DFT-PBEsol run on LaRh2B2N(100) slab (space group I4/mmm), thickness t = 5.8 Å finished: specific surface energy = 2.14 J/m^2